1. clean Ru(0001), reaction Ru(EtCp)(dmpd) → C14H19Ru* + H* (by C-H scission; Ru(EtCp)(dmpd) = (2,4-dimethylpentadienyl)(ethylcyclopentadienyl)ruthenium) at a full inhibitor layer of butanethiol (bound by BuSH → C4H9S* + ½ H2; 5.7 per nm²), less one molecule per cell,, 1.57 nm² cell: r²SCAN+rVV10 qB(reacting Ru, TS) from Bader charge analysis 0.14 e, qB(reacting C, TS) from Bader charge analysis -0.17 e, qB(reacting H, TS) from Bader charge analysis -0.08 e
2. amorphous Si3N4 with 4.3 NH2 and 4.3 NH per nm², carrying the product of Ru(dmbd)(CO)3 → Ru(dmbd)(CO)2* + CO, reaction Ru(dmbd)(CO)2* + H2 → RuH(CO)2(dmbd·H)*, 1.16 nm² cell: r²SCAN+rVV10 (remark: one patch of a glass that a learned potential made; the slab has a lower form) qB(reacting Ru, TS) from Bader charge analysis 0.92 e, qB(reacting C, TS) from Bader charge analysis -0.21 e
3. disordered RuO2 layer on Ru(0001), with 3.8 OH per nm² (a model of ruthenium's native oxide), reaction MoF6 → MoF5* + F*, 1.57 nm² cell: r²SCAN+rVV10 (remark: a structure isn't fully relaxed; one patch of a glass that a learned potential made; the saddle may be that of another motion) qB(reacting Ru, TS) from Bader charge analysis 1.43 e, qB(reacting Mo, TS) from Bader charge analysis 3.12 e, qB(reacting F, TS) from Bader charge analysis -0.62 e
4. amorphous TiO2 with 4.1 OH per nm², reaction O-H* + Ru(EtCp)2 → O-Ru(EtCp)* + EtCpH (Ru(EtCp)2 = bis(ethylcyclopentadienyl)ruthenium) at a full inhibitor layer of acetylacetone (enol) (bound by Hacac + OH* → C5H7O2* + H2O; 2.0 per nm²), less one molecule per cell,, 1.46 nm² cell: r²SCAN+rVV10 (remark: one patch of a glass that a learned potential made) qB(reacting Ru, TS) from Bader charge analysis 0.77 e, qB(reacting C, TS) from Bader charge analysis -0.20 e
5. clean Cu(111), reaction Ru(tmm)(CO)3 → Ru(tmm)(CO)2* + CO* (Ru(tmm)(CO)3 = tricarbonyl(trimethylenemethane)ruthenium) at a full inhibitor layer of pivalic acid (bound by tBuCOOH → C5H9O2* + ½ H2; 3.4 per nm²), 1.48 nm² cell: r²SCAN+rVV10 (remark: an unconfirmed saddle; the inhibitors move aside, over an unknown barrier) qB(reacting Ru, TS) from Bader charge analysis 0.63 e, qB(reacting C, TS) from Bader charge analysis 0.76 e